Computed values

At the HSE level, Cu2In2S6Si (Cc) shows a heat of formation of -0.63 eV/atom.
According to GGA-PBE, CrMnNaS4 (Imma) has a heat of formation of -0.71 eV/atom.
According to r²SCAN, ZrB (zirconium monoboride) (Cmcm) has a heat of formation of -0.73 eV/atom.
At the r²SCAN level, DyRh4In3 (P4/mmm) shows a heat of formation of -0.68 eV/atom.